{"formula": "cubic Li4HF3", "sg": "No. 221", "case": "uniaxial strain ε = -1.5% along [111]", "xc": "DFT-HSE06", "calculated smallest valence-to-conduction band gap at the same k-point [eV]": 8.694, "strain-induced change in total energy [meV atom⁻¹]": 1.028, "uniaxial stress σ (positive in tension) [GPa]": -2.110}